Calculated properties

melt-quenched amorphous InGaZnO4 (quench rate 270 K/ps), In atom (bonded to 6 O; 3.16 Å from the defect) at an O vacancy holding two H (charge 0; as two H on metals; the missing O was bonded to 1 In, 1 Ga and 2 Zn; nearest metals Ga at 1.9 Å, Zn at 2.1 Å, Zn at 3.1 Å, In at 3.3 Å and In at 3.4 Å); DFT (r2SCAN) (remark: such values missed their lab check, which had only other elements; a learned potential made the glass; includes a lasting rearrangement of the glass); ¹¹⁵In quadrupole coupling C_Q (eQV_zz/h): -162 MHz; ηQ: 0.83